Computed values

formula, space group, case, method, result, expt.
cubic PbCsF₃, #221, -, PW91, calculated band gap 2.75 eV, -
Bi2S3, -, "sheet, two layers, turned 180°, S over S", PBE+D3(BJ), ionization potential 6.28 eV, -
TiSe₂, -, 2D slab, r2SCAN+D3(BJ), formation energy -1.21 eV per atom, -
Ti₂SrBaO₆, #123, "superlattice, 2/2 stacking", B3LYP, calculated band gap 3.50 eV, "Ba0.5Sr0.5TiO3 (alloy, Pm-3m): optical gap 3.96 eV (film)"
TiGeO₄, #119, "superlattice, 1/1 stacking", r2SCAN, volume 11.0 Å³ per atom, -
RuOs, P-3m1, 2 + 2 superlattice, PBEsol, volume 13.6 Å³ per atom, -
InSe, -, "2D slab, bilayer, 0° twist, Se at the hollow site", r2SCAN, ionization potential 5.91 eV, -
ZnGeAsP, I212121, 1 + 1 superlattice, PBEsol, density 4.833 g/cm³; mean distance to the nearest neighbour 2.370 Å; lattice constant a 5.508 Å; lattice constant b 5.554 Å; lattice constant c 10.96 Å; mean distance from P to its 4 nearest neighbours 2.351 Å, -